DFT results

r²SCAN predicts that ordered GeS0.4Se0.2Te0.4 (R-3m) (remark: doubtful: the gap is so narrow that the bands may be inverted) has a hole mass (harmonic mean over directions) of 0.022 m_e.

MS0 predicts that C2Cl4N3P (Cmcm) (at 2 GPa) has a hole mass (harmonic mean over directions) of 1.601 m_e.

r²SCAN gives ordered Hg0.2Mg0.4Zn0.4S0.2Te0.8 (P1) a hole mass (harmonic mean over directions) of 0.350 m_e.

r²SCAN gives NaMnPO5 (P-1) (remark: doubtful) a hole mass (harmonic mean over directions) of 1.968 m_e.

r2SCAN-L gives ordered Rb0.5K2.5P (P3m1) (remark: doubtful) a hole mass (harmonic mean over directions) of 1.871 m_e.

GGA-PBEsol predicts that scheelite LuNbO4 (I41/a) (+2.4% biaxial strain in the (001) plane) (remark: doubtful) has a hole mass (harmonic mean over directions) of 2.025 m_e.

rev-vdW-DF2 gives F (Fmmm) (at 6 GPa) (remark: doubtful) a hole mass (harmonic mean over directions) of 1.872 m_e.

r²SCAN predicts that tetragonal strontium hafnate (I4/mcm) ([110] axis strained uniaxially by -1.5%) (remark: doubtful) has a hole mass (harmonic mean over directions) of 2.317 m_e.

r²SCAN predicts that delafossite LaCuO2 ((10-10)-plane biaxial strain: +0.8%) (remark: doubtful) has a hole mass (harmonic mean over directions) of 2.068 m_e.

PBEsol+U predicts that Li2MnSnS4 (Pc) has a hole mass (harmonic mean over directions) of 0.694 m_e and a largest spin moment on one atom of 4.512 μB.

LMBJ gives carbon dioxide phase III (at 4 GPa) a hole mass (harmonic mean over directions) of 3.106 m_e.

revTPSS gives Ga4Al3P3As4 (Imm2) a hole mass (harmonic mean over directions) of 0.239 m_e.

BLYP+D3 gives ordered Cs0.5Rb0.5LiS0.5Se0.5 (Amm2) (remark: doubtful) a hole mass (harmonic mean over directions) of 1.385 m_e.

GGA-PBEsol predicts that ordered Ga0.5Al0.5P (P3m1) has a hole mass (harmonic mean over directions) of 0.325 m_e.

r2SCAN+D3(BJ) predicts that Kr (Im-3m) (remark: doubtful) has a hole mass (harmonic mean over directions) of 2.151 m_e.

GGA-PBEsol predicts that potassium tantalate (Pm-3m) ((110)-plane biaxial strain: +1%) (remark: doubtful) has a hole mass (harmonic mean over directions) of 1.468 m_e.